First-principles data

We ran DFT-PBEsol on BaSrZrNbO6 (No. 216) and found that its heat of formation is -3.1 eV per atom.
When ZrGeO4 (No. 115) is calculated with DFT (LDA), the heat of formation is -2.7 eV per atom.
When ordered Hf0.25Ti0.75C (No. 12) is calculated with revPBE (remark: doubtful: it includes the strain energy of another functional's geometry), the heat of formation is -0.9 eV per atom.
We ran DFT (LDA) on TaMoP2Cl2 (No. 187) and found that its heat of formation is -0.6 eV per atom.
We ran DFT (LDA) on Sn2GeSiO8 (No. 35) (remark: doubtful: it includes the strain energy of another functional's geometry) and found that its heat of formation is -2.2 eV per atom.
We ran rSCAN on PbSi5C3Ge3 (No. 156) (remark: doubtful: it includes the strain energy of another functional's geometry) and found that its heat of formation is 0.2 eV per atom.
We ran DFT-PBE on CoAuSn8 (C222) (remark: doubtful: it includes the strain energy of another functional's geometry) and found that its heat of formation is 0.0 eV per atom.
When TaZrN2 (No. 187) is calculated with DFT-PBEsol, the heat of formation is -1.6 eV per atom.
We ran DFT (LDA) on ordered Al0.25In0.75P (No. 8) and found that its heat of formation is -0.3 eV per atom.
We ran MACE-MPA-0 (machine-learned potential) on Y2InGaO6 (No. 146) and found that its heat of formation is -2.7 eV per atom.
When HfTiSe2Te2 (P3m1) is calculated with PBE+D3(BJ), the heat of formation is -1.0 eV per atom.
We ran DFT-PBEsol on BaC2 (No. 191) and found that its heat of formation is 1.2 eV per atom. As measured, BaC2 (I4/mmm) has a formation enthalpy of -0.256 eV/atom (298 K).
When AlPN2 (No. 51) is calculated with DFT (LDA) (remark: doubtful: it includes the strain energy of another functional's geometry), the heat of formation is -0.6 eV per atom.
When VWTi2O8 (No. 47) is calculated with DFT (LDA) (remark: doubtful: it includes the strain energy of another functional's geometry), the heat of formation is -3.0 eV per atom.
When Ag3As (Pmm2) is calculated with DFT (LDA) (remark: doubtful: it includes the strain energy of another functional's geometry), the heat of formation is 0.1 eV per atom.
When MgCd2HgS4 (No. 8) is calculated with TPSS (remark: doubtful: it includes the strain energy of another functional's geometry), the heat of formation is -0.7 eV per atom.
When SnPtS4 (No. 156) is calculated with DFT-PBEsol (remark: doubtful: it includes the strain energy of another functional's geometry), the heat of formation is -0.4 eV per atom.
We ran rev-vdW-DF2 on AuBiH4 (No. 65) and found that its heat of formation is 0.5 eV per atom.
When ScInAlN3 (Cm) is calculated with vdW-DF-C09 (remark: doubtful: it includes the strain energy of another functional's geometry), the heat of formation is -1.3 eV per atom.
When WTaAl10 (P312) is calculated with SevenNet-l3i5 (machine-learned potential), the heat of formation is -0.2 eV per atom.
When ordered PtSi0.25Ge0.75 (No. 6) is calculated with DFT-PBEsol, the heat of formation is -0.6 eV per atom.
When Na3SbS3 (No. 161) is calculated with r2SCAN+D4 (remark: doubtful: it includes the strain energy of another functional's geometry), the heat of formation is -1.1 eV per atom.
We ran PBE+D2 on NaLiNb2O6 (No. 146) (remark: doubtful: it includes the strain energy of another functional's geometry) and found that its heat of formation is -2.6 eV per atom.
We ran DFT-PBEsol on MnFe2Co (No. 71) and found that its heat of formation is 0.1 eV per atom.
When TaVO5 (I4mm) is calculated with DFT-PBE, the heat of formation is -2.4 eV per atom.
When BaPbRu2O6 (Imm2) is calculated with revPBE (remark: doubtful: it includes the strain energy of another functional's geometry), the heat of formation is -1.2 eV per atom.
When Re2WMoTe8 (No. 6) is calculated with optB88-vdW, the heat of formation is 0.0 eV per atom.
We ran DFT-r2SCAN on TaTi3Si2Ge2 (Pmmm) and found that its heat of formation is -0.4 eV per atom.
We ran DFT (LDA) on Ni3CuAl2 (No. 187) and found that its heat of formation is -0.4 eV per atom.
We ran MS2 on Sc3Al (P63/mmc) (remark: doubtful: it includes the strain energy of another functional's geometry) and found that its heat of formation is -0.3 eV per atom.
We ran DFT-PBE on Y2GaInN4 (R3m) (remark: doubtful: it includes the strain energy of another functional's geometry) and found that its heat of formation is -0.9 eV per atom.
When Cu2Ga2S3Se (C2) is calculated with PET-MAD-S 1.6+D3(BJ) (machine-learned potential), the heat of formation is -0.7 eV per atom.